Simulation summary

AuIrLa3 in No. 63, neutral H at an interstitial site, 30-atom cell, μ_i = μ_i(pure element) by HSE (remark: doubtful: it includes the strain energy of another functional's geometry) => E_f -0.71 eV
W3Mo2S10, neutral S vacancy (site 4 of 5) in a sheet, 30-atom cell by HSE => VBM depth below vacuum 6.06 eV
ScCo2 in P63/mmc, (10-10) surface, 4.1 Å film by HSE (remark: doubtful: it includes the strain energy of another functional's geometry) => γ_surf 1.39 J m⁻²
WNb3S8 in No. 8, Sc at the Nb position (site 3 of 3), 1 out of 12 by rVV10 => electronic density of states near the Fermi level (within about 0.4 eV) 0.508 states/eV per atom
GaCu2AuS4 in No. 121 by MS1 => electronic density of states near the Fermi level (within about 0.4 eV) 0.576 states/eV per atom
AgInSn in F-43m, Cd substituting for In, 1 in 8 by r²SCAN => substitutional energy 0.07 eV
Sn2Ba2Sb3 in No. 2 by GGA-PBEsol => electronic density of states near the Fermi level (within about 0.4 eV) 0.369 states/eV per atom
Cd6HgS4Se3 in R3m, neutral Hg-on-S antisite (site 1 of 4), 42-atom cell by MS0 (remark: doubtful) => total magnetization of the cell 0.222 μ_B, largest local magnetic moment (spin contribution) 0.028 μ_B
HfPt3Se5Te3 in P3m1 by LDA => electronic density of states near the Fermi level (within about 0.4 eV) 0.319 states/eV per atom
PtYCa2Sr in No. 10, K at the Sr position, 1 out of 6 by GGA-PBEsol => electronic density of states near the Fermi level (within about 0.4 eV) 0.764 states/eV per atom
Al2NbHf3C2 in No. 156, Pb at the Al position (next to 6 Al, 3 Hf and 3 Nb), 1 out of 8 by r²SCAN => lattice parameter a 3.224 Å, unit cell dimension c 14.35 Å, average distance from the dopant site to its 12 nearest neighbors 3.113 Å, relative change in mean atomic volume 1.100 %
Zn7S4Se3 in No. 8, neutral missing S atom (site 4 of 4), 28-atom cell, μ_i = μ_i(pure element) by PET-OMat-S (machine-learned potential) => E_f 3.52 eV
TaSn4Se10 in P-3m1, As substituting for Se (site 2 of 5), 1 in 30 by r²SCAN+rVV10 => substitutional energy 1.69 eV
SrLi2Na2P2 in No. 166, neutral missing P atom, 49-atom supercell by GGA-PBEsol (remark: doubtful) => total magnetization of the cell 0.250 μ_B, largest local magnetic moment (spin contribution) 0.006 μ_B
Ga3ZnCa(1 0 0) surface in No. 119, 4.2 Å thick by HSE12 (remark: doubtful: it includes the strain energy of another functional's geometry) => γ_surf 0.91 J m⁻²
VTlK2Se4(0 0 1) surface in No. 121, 19.1 Å thick by HSE => calculated band-gap energy 1.87 eV
Ni2Fe2Mn(1 1 0) surface in No. 123, 5.2 Å thick by r²SCAN => electronic density of states near the Fermi level (within about 0.2 eV) 0.738 states/eV per atom, spin polarisation of the electronic states near the Fermi level -54.82 %, largest local magnetic moment (spin contribution) 4.180 μ_B
Ba2SbSnP in P21/m, (010) surface, 6.9 Å film by HSE => conduction band minimum below the vacuum level 2.42 eV
BiLaNa2Te4 in No. 10, neutral missing Na atom (site 2 of 2), 32-atom cell, μ_i = μ_i(pure element) by HSE (remark: doubtful: it includes the strain energy of another functional's geometry) => E_f 3.17 eV
K2CaSn2S4 in C2/m, (010) surface, 8.1 Å film by r²SCAN => γ_surf 0.39 J m⁻²
HfSe5 in No. 63, 2D sheet, thickness 1 layer by r²SCAN+D3(BJ) => vacuum work function 5.10 eV
YB4 in No. 127 by MVS => electronic density of states near the Fermi level (within about 0.4 eV) 0.109 states/eV per atom
GaCsH4(1 0 0) surface in No. 62, 4.9 Å thick by r²SCAN => VBM depth below vacuum 6.55 eV
Ni2PdFeMn2(1 1 0) surface in No. 99, 5.8 Å thick by r²SCAN+rVV10 (remark: doubtful: it includes the strain energy of another functional's geometry) => γ_surf 2.18 J m⁻²